At the PBEsol level, the point defect W_Nb⁰ in orthorhombic NbW₂Si₆ (C222) (36-atom simulation cell) shows a mean outward shift of the defect site's first shell of neighbours of -0.008 Å and a largest shift of a host atom of 0.016 Å.